DFT results

RuV2O6 (P42/mnm) by r²SCAN+U → net spin moment 0.44 μ_B/atom
ruthenium vanadium oxide (RuV2O7) (Cmcm) by r²SCAN+rVV10 → net spin moment 0.00 μ_B/atom
cobalt gallium antimonide (CoGaSb2) (P1) by r²SCAN+rVV10 (remark: the magnetic order is undecided) → net spin moment 0.01 μ_B/atom
Ti-Mo-Fe compound Ti3MoFe8 (R3m) by r2SCAN → net spin moment 1.34 μ_B/atom
BO4W (C2/m) by r²SCAN+U (remark: the magnetic order is undecided) → net spin moment 0.17 μ_B/atom
Fr2PtSb2 (Cmcm) by r2SCAN → net spin moment 0.00 μ_B/atom
SrW3 (Immm) by r2SCAN (remark: the magnetic order is undecided) → net spin moment 0.02 μ_B/atom
lutetium iron cobalt boride (Lu2Fe3Co4B3) (P6/mmm) by r2SCAN (remark: the magnetic order is undecided) → net spin moment 0.71 μ_B/atom
tantalum boride (Ta4B3) (Pmmn) by r2SCAN → net spin moment 0.00 μ_B/atom
indium tungsten oxide (In2WO3) (P2_1/c) by HSE06 → net spin moment 0.00 μ_B/atom
La-Mn-Ni compound LaMnNi2 (P2/c) by r2SCAN → net spin moment 0.00 μ_B/atom
yttrium palladium ruthenium oxide (YPdRuO5) (P2_1/m) by r2SCAN → net spin moment 0.00 μ_B/atom
Cu3MnNaO6Te (C2) by r²SCAN+U → net spin moment 0.00 μ_B/atom
thorium nitride iodide (R-3m) by vdW-DF-cx → net spin moment 0.00 μ_B/atom
ZrMoGa3 (Cmmm) by r2SCAN → net spin moment 0.00 μ_B/atom
rocksalt lanthanum monophosphide (Fm-3m) by HSE06 → net spin moment 0.00 μ_B/atom